Q: What does GFN1-xTB (tight binding) give for tetragonal ordered Ga0.8In0.2As (No. 119)?
A: The shear modulus (Hill average) is 25.53 GPa, the Young's modulus (Hill average) is 66.96 GPa, the elastic constant C11 is 99.31 GPa, the elastic constant C12 is 31.05 GPa, the elastic constant C13 is 46.76 GPa and the elastic constant C33 is 84.69 GPa.